NaAgCl$_{2}$ in P4/mmm by DFT (r2SCAN) (remark: doubtful: it includes the strain energy of another functional's geometry) → energy of mixing from AgCl and NaCl in the Fm-3m structure -2.282 meV/atom